DFT results

diffusion of the interstitial H along the Σ9 (221)[1-10] symmetric tilt grain boundary in CsCl-type NiAl
functional: RPBE
remark: not checked against measurements
segregation energy referenced to the identical defect in bulk NiAl (negative values favor segregation): -0.52 eV